Calculated properties

Formula	Space group	Case	Theory	Remark	Result
amorphous In-Ga-Zn-O (In:Ga:Zn = 1:1:2)	-	O atom (bonded to 2 In and 2 Zn at 1.98 to 2.21 Å), quenched structure 3, no defects	LAK on r2SCAN geometries	such values missed their lab check; a learned potential made the glass	oxygen-17 quadrupolar coupling C_Q 2.12 MHz
dissociation of gaseous SiCl(NCO) into SiCl and NCO	-	-	r2SCAN-D4//ωB97X-D3(BJ)	not checked against measurements	D_0 4.62 eV
dissociative electron capture by gaseous OsOF₂ to give OsOF + F⁻	-	-	PBE0-D3(BJ)//ωB97X-D3(BJ)	not checked against measurements	thermochemical threshold at 0 K 1.55 eV
thermal ALD of Ru on Ru(0001) from Ru(Me-amd)2(CO)2, then chd	-	doses: 10 Pa for 2 s then 100 Pa for 10 s, with 5 s purges, Me-amd: N,N'-dimethylacetamidinate, chd: 1,3-cyclohexadiene	a mean-field microkinetic model on r2SCAN+rVV10//rev-vdW-DF2 (worse than guessing on published processes)	this model missed its lab check; the model has no sink for the precursor's carbon, so any that stays limits growth; no growth of Ru, with solid C favoured; that may be false, as this functional puts deposition too far uphill	net number of Ru atoms deposited per unit area per cycle at 100 °C 0.00 atoms/nm²; net number of Ru atoms deposited per unit area per cycle at 300 °C 0.00 atoms/nm²; net number of Ru atoms deposited per unit area per cycle at 400 °C 0.00 atoms/nm²
clean Si(001)-2×1	-	neutral Sn atom on Si's site, 2.36 nm² cell	HSE06-D3(BJ)//r2SCAN+rVV10	r2SCAN+rVV10 missed its lab check	segregation energy from the ninth to the top atomic layer, negative if favourable -0.91 eV; ΔE(9→2), negative when favorable -0.26 eV; segregation energy to the 3rd atomic layer from the 9th, between the dimer rows (negative = energetically favored) -0.32 eV; ΔE(9→3) under a dimer row, negative when favorable 0.02 eV; segregation energy from the ninth to the fourth atomic layer (between the dimer rows), negative if favourable -0.25 eV; segregation energy from the ninth to the fourth atomic layer (under a dimer row), negative if favourable 0.17 eV
HfO₄Si	I4₁/amd	H in an interstitial position, atoms exchanged with reservoirs of the pure elements	r2SCAN with HSE06 band edges	a lower state may be missing; not checked against measurements	defect formation energy at mid-gap 1.04 eV; ground-state defect charge for E_F − E_V = E_g/2 1 e
W solute at the Σ5(310)[001] STGB in bcc Mo	-	Mo-site substitution, d = 2.1 Å from the GB plane, GB area per solute 0.78 nm²	DFT (r2SCAN)	this method missed its lab check	solute binding energy relative to a substitutional site in bulk Mo, negative if bound 0.07 eV
N₂H₄/MgO(100), clean surface	-	not dissociated, surface concentration 0.71E14 cm-2	HSE06-D3//r2SCAN+rVV10	-	adsorption energy, negative when adsorption is favourable -0.92 eV
gas-phase dissociation NiF(dmamp) → Ni(dmamp) + F	-	dmamp: 1-dimethylamino-2-methyl-2-propoxo	B2GP-PLYP-D3(BJ)//ωB97X-D3(BJ)	not checked against measurements; spin-contaminated; an electronic state is unsure	D_0 5.95 eV
gaseous GaCl2(NH2)	-	name: amidodichlorogallium	r2SCAN-D4//ωB97X-D3(BJ)	this method's mean absolute error is over its lab check's limit	IE_v 10.05 eV
amorphous SiO₂ film surface with an areal OH density of 4.1/nm²	-	reaction [C4H12NSi]* + Mo(cht)(CO)3 → [C4H12NSi]Mo(cht)(CO)2* + CO (Mo(cht)(CO)3 = tricarbonyl(cycloheptatriene)molybdenum) at a full inhibitor layer of bis(dimethylamino)dimethylsilane (bound by SiMe2(NMe2)2 + H* → SiC4H12N* + C2H7N; 2.1 per nm²), less one molecule per cell,, 1.45 nm² periodic slab model	r2SCAN+rVV10	not checked against measurements; a lower path may exist; from a constrained structure, not a true saddle; one patch of a glass that a learned potential made; the constraint may raise the top; the reference layer relaxed to a lower form; the slab has a lower form	E_TS − E(separated reactants) 1.15 eV; activation barrier from the adsorbed state 1.96 eV
corundum (Al₂O₃)	-	substitutional As impurity at the O site	DD-RSH-CAM	the host's gap may be too wide; this method missed its lab check	trap level E_t − E_v (+1/+3) 4.80 eV; trap depth E_c − E_t (+1/+3) 5.18 eV; trap level E_t − E_v (0/+1) 5.21 eV; trap depth E_c − E_t (0/+1) 4.77 eV; trap level E_t − E_v (-1/0) 5.86 eV; trap depth E_c − E_t (-1/0) 4.12 eV
anatase-type TiO₂ with Ti-site co-doping by 2 In and 1 Mo per 8 formula units	-	lowest-energy arrangement identified, zero stress, space group P1, ideal anatase setting with a ≤ b, monodomain, clamped (constant-strain) response at 0 K	DFT-LDA	the same calculation in r2SCAN+rVV10 missed its lab check; the cell is polar, so this may be a frozen ferroelectric's response	lowest principal static dielectric constant 18.6; middle principal value of the diagonalised static permittivity tensor 53.0; largest eigenvalue of the static dielectric tensor 72.2
monoclinic O₂Zr	P2₁/c	substitutional As impurity at the Zr site, net charge -1 e	hybrid DFT (HSE06)	-	As–O distance (4th nearest O atom) 2.55 Å; As–O stretching force constant for the 4th nearest O atom -1.1 eV/Å²; As–O distance (5th nearest O atom) 2.60 Å; As–O stretching force constant for the 5th nearest O atom -1.4 eV/Å²; As–O distance (6th nearest O atom) 2.62 Å; As–O stretching force constant for the 6th nearest O atom -1.0 eV/Å²
gas-phase reaction H2O + SiH(OSiH3)3 → H2 + Si(OH)(OSiH3)3	-	second reactant: a molecular model of a hydride; surface modeled: silica	ωB97X-D3(BJ)	-	H-H distance (new bond in the first product) 0.76 Å; H-H Mayer bond order (new bond in the first product) 1.00; r(Si–O) for the bond formed in the second product 1.63 Å; MBO(Si–O) for the new bond in the second product 1.34; Hirshfeld atomic charge of silicon at the reaction centre in the second product 0.61 e
amorphous WO₃ with 4.1 × 10¹⁴ OH/cm² (model of W native oxide)	-	HfCl4 adsorbed on a full inhibitor layer of acetic acid (bound by AcOH + OH* → C2H3O2* + H2O; 3.4 per nm²), less one molecule per cell,, 1.46 nm² periodic slab model	transition-state theory on rev-vdW-DF2//r2SCAN+rVV10	not checked against measurements; a structure isn't fully relaxed; one patch of a glass that a learned potential made; with estimated vibrations	Arrhenius activation energy of molecular desorption at 250 °C 1.11 eV; log10 of the molecular desorption rate constant in s⁻¹ at 150 °C 3.8; log10 of the molecular desorption rate constant in s⁻¹ at 250 °C 6.3; log10 of the molecular desorption rate constant in s⁻¹ at 350 °C 8.0
a-InGaO (In:Ga = 2:1)	-	O atom (bonded to 1 In and 2 Ga; to 2 In and 2 Ga without the defect; 3.18 Å from the defect) at interstitial H (charge +1; as a hydroxyl; nearest metals In at 2.5 Å, In at 2.6 Å, Ga at 2.6 Å, In at 2.6 Å and In at 2.7 Å)	HSE06 on r2SCAN geometries	such values missed their lab check; a learned potential made the glass; the sign means little, as η is near 1	oxygen-17 quadrupolar coupling C_Q -3.33 MHz
RuSb	Pnma	(110) top surface, current along [001], single crystal with fully diffuse surfaces	r2SCAN + a Boltzmann size-effect model	not checked against measurements; its bulk resistivity comes from a calculation that missed its lab check	square-wire resistivity at 295 K and 5 nm linewidth 102 micro-ohm cm; square-wire resistivity at 295 K and 10 nm linewidth 86.2 micro-ohm cm; square-wire resistivity at 295 K and 20 nm linewidth 78.7 micro-ohm cm
gas-phase dissociation AlMe2(NCO) → AlMe2 + NCO	-	-	PBE0-D3(BJ)//ωB97X-D3(BJ)	not checked against measurements	D_0 5.32 eV
TiSi₂ thermal ALD with sequential TiF₄ and SiH₄ pulses on Si-terminated C54-type TiSi₂(111)	-	doses: 10 Pa for 2 s then 100 Pa for 10 s, with 5 s purges	a mean-field microkinetic model on RPBE//rev-vdW-DF2 (worse than guessing on published processes)	this model missed its lab check; some by-products' volatility is assumed; saturation is unsure, as dense layers rebuild the surface; no growth of TiSi2; that may be false, as this functional puts deposition too far uphill	net number of Si atoms deposited per unit area per cycle at 400 °C 0.00 atoms/nm²; net number of Ti atoms deposited per unit area per cycle at 400 °C 0.00 atoms/nm²
a-GaZnO (Ga:Zn = 5:1)	-	H atom (neighbours Ga at 1.58 Å (which has 3 O), Ga at 1.77 Å (4 O); nearest O at 2.30 and 2.46 Å) at an O vacancy holding two H (charge +1; as unbonded H and H on metal; the missing O was bonded to 3 Ga; nearest metals Ga at 1.7 Å, Ga at 2.1 Å, Ga at 2.5 Å, Ga at 3.0 Å and Ga at 3.4 Å)	DFT (r2SCAN)	a learned potential made the glass; this form is never the stable one in HSE06	¹H isotropic hyperfine parameter a 5.8 MHz; ¹H hyperfine coupling tensor principal component (smallest in magnitude) 3.9 MHz; intermediate-magnitude principal value of the ¹H hyperfine tensor 4.1 MHz; ¹H hyperfine interaction along the principal axis of strongest coupling 9.5 MHz
hydrogen-terminated silicon (100)-(2×1) with one hydrogen atom at each end of every dimer	-	band of the antisymmetric deformation of CH3 bonded to C (mixed with the scissor of CH2 bonded to C and N; antisymmetric deformation of CH3 bonded to N; 7 modes per cell) at the reacting site after the step Si-H* + Hf(NEtMe)4 → Si-Hf(NEtMe)3* + HNEtMe, slab model with a cell area of 1.2 nm²	DFT (PBEsol)	not checked against measurements; the product may have lower forms; rough, from few k-points	absolute IR intensity A per cell (E ∥ surface, both directions summed) 100 km/mol
W	Im3̄m	freestanding 1.79-nm-thick (110)-oriented thin film, 8-layer slab	PBEsol on rescaled r2SCAN geometries	this method missed its lab check on elements' work functions	work function 4.90 eV
N-site-doped GaN (P63mc, [Se]/([Se]+[N]) = 2.78%, N_Se = 1.2×10²¹ cm⁻³)	-	periodic dopants in charge state q = 0, undoped lattice parameters from r2SCAN, w/o SOC	HSE06 on r2SCAN geometries	not checked against measurements	Fermi level relative to the conduction band minimum 1.336 eV
clean (111) surface of iridium	-	Si atom (in ClSi; bonded to Cl, and to 3 Ir of the surface) of reacted SiCl2 (split into ClSi (on Ir) and Cl (on Ir)), adsorption density 0.98 nm⁻²	r2SCAN+rVV10	other products may be lower	d(Si–Cl) 2.02 Å; min. Si-Ir bond length (to surface) 2.31 Å; max. Si-Ir bond length (adsorbate-substrate) 2.32 Å; z coordinate relative to the highest non-hydrogen atom of the slab without adsorbate 1.7 Å
neutral Fe atom interacting with a neutral Ge atom in vacuum	-	lowest-lying state found, unrestricted orbitals	scalar-relativistic PBE0	unlike r2SCAN's	net unpaired electron count at an internuclear distance of 1.2 Å 0.00
amorphous InGaZnO4 of low density (5.53 g/cm³)	-	O atom (bonded to 1 Ga and 2 Zn at 1.82 to 1.98 Å), defect-free, quenched sample 7	LAK on r2SCAN geometries	such values missed their lab check; a learned potential made the glass	oxygen-17 quadrupolar coupling C_Q 5.21 MHz
Te₃Y	Cmcm	r2SCAN-relaxed structure, a < c < b	HSE06 + Boltzmann transport with a constant relaxation time	the same calculation in r2SCAN missed its lab check on Hall coefficients for a constant mean free path; without dispersion, so weakly bound layers or chains may lie too far apart; so anisotropic that a polycrystal's value can lie far from the mean; numerically unsure, as it hardly conducts in one direction	low-field ordinary Hall constant at 295 K for a field applied along the a direction (positive if hole-like) -6.84 ×10⁻¹⁰ m³/C; ordinary R_H at 295 K (H ∥ b, low-field limit, negative if electron-like) 0.574 ×10⁻¹⁰ m³/C; low-field ordinary R_H (295 K, H ∥ c) -8.56 ×10⁻¹⁰ m³/C; ordinary R_H at 295 K (low-field limit, directional average, negative if electron-like) -4.94 ×10⁻¹⁰ m³/C
β-N₄Si₃	P6₃/m	O-C pair (Oᵢ–C_N), charge +2, spin 1/2, on the N site with 3 Si at a mean 1.73 Å, about C1 symmetry, nucleus: N with 1 C at 1.46 Å and 3 Si at 1.92 to 1.94 Å, 1.46 Å from the atom with the most spin	PBEsol on HSE06 geometries	-	isotropic ¹⁴N hfcc -2.45 MHz; ¹⁴N anisotropic hyperfine constant b (A∥ = a + 2b) 2.35 MHz; ¹⁴N NQCC 1.93 MHz; spin-up minus spin-down electron count in the atom's Voronoi cell 0.048 electrons
amorphous In-Ga-Zn oxide (In:Ga:Zn = 5:1:3)	-	In atom (bonded to 5 O; 2.96 Å from the defect) at an O vacancy (charge 0; the missing O was bonded to 1 Ga and 2 Zn; nearest metals Ga at 1.6 Å, Zn at 1.7 Å, Zn at 1.8 Å, In at 3.0 Å and Ga at 3.4 Å)	HSE06 on r2SCAN geometries	such values missed their lab check, which had only other elements; a learned potential made the glass	¹¹⁵In nuclear quadrupole coupling constant (C_Q) 319 MHz
cyclopentadienyl adlayer on Si-terminated TaSi₂(101̄2)	-	periodic surface cell of 2.04 square nanometres	rev-vdW-DF2	a forced packing, past saturation	work function of the adsorbate-covered surface at 5.9 per nm² 3.96 eV; average net Bader charge on each adsorbate at 5.9 nm^-2 -0.69 e
amorphous In-Ga-Zn-O (In:Ga:Zn = 4:2:3)	-	O atom (bonded to 2 In and 1 Ga; 3.63 Å from the defect) at an O vacancy (charge 0; the missing O was bonded to 2 In and 2 Zn; nearest metals In at 1.7 Å, In at 2.2 Å, Zn at 2.2 Å, Zn at 2.6 Å and In at 3.4 Å)	DFT (r2SCAN)	such values missed their lab check; a learned potential made the glass	oxygen-17 quadrupolar coupling C_Q -3.68 MHz; EFG asymmetry parameter η 0.61